DFT results

Formula, System, Theory, Remark, Energy of the final state relative to the neutral dangling bond alone and H2O in the gas [eV]
a Ga dangling bond (backed by two As and one O) near the interface of Al2O3 on Ga-terminated GaAs(001), "0.5 Å into the GaAs from interface 2, the lower cation-terminated (001) face of GaAs against Al2O3, total charge 0, reaction: Ga• + H2O → Ga-OH + H", RPBE, "one path at one site in one model; the released atom ends up bonded, not free; the products have a lower arrangement; not checked against measurements", 0.97
"near-interface Ga dangling bond backed by three N, SiO2 on the polar faces of GaN", "0.7 Å into the GaN from interface 1, the Ga face, (0001), of GaN against SiO2, total charge 0, reaction: Ga• + H2O → Ga-OH + H", r²SCAN+rVV10, "one path at one site in one model; the released atom ends up bonded, not free; the end is hardly a minimum; the end differs between HSE06 and r2SCAN; not checked against measurements", -0.05
"silicon dangling bond with two Si neighbors and one O neighbor, near the interface of a HfO2/SiO2 bilayer on Si(001)", "0.6 Å into the Si from interface 1, the upper (001) face of Si against SiO2, total charge 0, reaction: Si• + H2O → Si-OH + H", LC-ωPBE, "one path at one site in one model; the released atom ends up bonded, not free; an end point may not be fully relaxed; the path dips below its end; not checked against measurements", 0.00
Si dangling bond (backed by two O and one Ge) near the interface of SiO2 on Ge(001), "1.1 Å into the amorphous SiO2 from interface 2, total charge 0, reaction: Si• + H2O → Si-OH + H", DFT-HSE06, "one path at one site in one model; the bonds that change differ from those named; the released atom ends up bonded, not free; an end point may not be fully relaxed; the path dips below its end; not checked against measurements", -0.54
a Si dangling bond (backed by two N and one O) near the interface of Si4O5N2 on Si(001), "1.9 Å into the amorphous Si4O5N2 from interface 1, total charge 0, reaction: Si• + H2O → Si-OH + H", DFT-HSE06, one path at one site in one model; an end point may not be fully relaxed; not checked against measurements, -0.26
Ge_2O≡Ge dangling bond near the Ge(001)/Al2O3 interface, "0.3 Å into the Ge from interface 2, the lower (001) face of Ge against Al2O3, total charge 0, reaction: Ge• + H2O → Ge-OH + H", HISS, "one path at one site in one model; the bonds that change differ from those named; the released atom ends up bonded, not free; not checked against measurements", 0.25
SiO2 on a Si(110) substrate, "Si dangling bond (backed by three Si, a centre of the Pb family) near the interface, 0.7 Å into the Si from interface 2, total charge 0, reaction: Si• + H2O → Si-OH + H", LC-ωPBE, "one path at one site in one model; the bonds that change differ from those named; the released atom ends up bonded, not free; the products have a lower arrangement; not checked against measurements", 0.83
Si DB backed by three Si atoms near the Si(001)/HfO2 interface, "0.7 Å into the Si from interface 2, the lower (001) face of Si against HfO2, total charge 0, reaction: Si• + H2O → Si-OH + H", DFT-HSE06, "one path at one site in one model; the released atom ends up bonded, not free; an end point may not be fully relaxed; the path dips below its end; not checked against measurements", -0.90